DFT results

[Au(C₂H₇NO)(OH)] (solvent: water), linear, singlet, ligand bound by 1 amine N, protonated at alcohol O; ligand, in any protonation state: ethanolamine by ωB97M-V/SMD//B3LYP-D4 with no outer waters => IAO-derived charge on the gold atom 0.44 e, intrinsic atomic orbital charge on the ethanolamine ligand 0.26 e, OH ligand charge (IAO) -0.70 e, most positive IAO partial charge among the hydrogen atoms 0.411 e
anatase titanium(IV) oxide, defect pair of Mg on the Ti site and a H interstitial (Mg_Ti–Hᵢ), charge 0, spin 1/2, about Cs symmetry, nucleus: O with 2 Ti at 2.06 Å and 1 Mg at 2.18 Å, with the most spin by r²SCAN on HSE06 geometries (remark: this charge is never the stable one) => nuclear quadrupole coupling constant of ¹⁷O -13.8 MHz, net unpaired spin inside the atomic Voronoi polyhedron 0.839 electrons
La on Si's site with added H near the interface of nitrided SiO2 on the polar faces of 4H-SiC, 2.9 Å into the 4H-SiC from interface 1, the Si face, (0001), of 4H-SiC against nitrided SiO2 by r²SCAN (remark: one site in one model; not checked against measurements) => Et − Ev (+1/0), 4H-SiC 0.55 eV, Et − Ev (0/-1), 4H-SiC 1.88 eV
zinc-blende aluminium arsenide, Zn on the Al site (Zn_Al), charge -1, atom: As with 3 Al at 2.43 Å and 1 Zn at 2.46 Å, 2.5 Å from the defect by PBEsol ΔSCF on r²SCAN geometries (remark: such values missed their lab check; one k-point can split like atoms by about 0.3 eV) => change in arsenic 3d binding energy from its perfect-crystal value -0.58 eV
Ta(110) with 3.3 F per nm² on its terrace, etch step *TaOF + *F → TaOF2(g) (the Ta is an adatom, and takes F from the terrace), 1.23 nm² cell by RPBE//r²SCAN+rVV10 (remark: not checked against measurements; its electronic state is in doubt) => ΔE_rxn (to adsorbed products) 0.96 eV
SiO₂(0001) face of α-quartz with a geminal silanol density of 9.7 per nm², reaction O-H* + AlMe3 → O-AlMe2* + CH4 (first ligand exchange), 1.44 nm² supercell by r²SCAN+rVV10 (remark: this method missed its lab check on barriers) => activation barrier relative to the adsorbed state 0.60 eV, ETS relative to separated reactants -0.45 eV, energy barrier of the reverse surface reaction, from adsorbed products 1.77 eV, energetic span of the reaction path, desorption included (largest rise from any state to a later one) 0.60 eV
m-hafnium(IV) oxide, defect pair of Sc on the Hf site and the O vacancy (Sc_Hf–V_O), O sublattice position coordinated by 4 Hf atoms, mean separation 2.20 Å, total spin magnetization 0 μB (charge state -1), 1 μB (charge state -2) by HSE06 (remark: the pair isn't bound at some charges; such energies were too low in their lab check) => vertical photoionization energy for electron emission from charge state -2 0.89 eV
a-In-Ga-O (cation ratio In:Ga = 1:2), O atom (bonded to 2 In and 1 Ga; 3.77 Å from the defect) at an O vacancy (charge +2; the missing O was bonded to 2 Ga; nearest metals Ga at 2.2 Å, Ga at 2.7 Å, Ga at 2.9 Å, In at 3.4 Å and In at 3.5 Å) by r²SCAN (remark: such values missed their lab check; a learned potential made the glass) => ¹⁷O quadrupolar coupling constant C_Q 5.26 MHz, quadrupolar asymmetry 0.11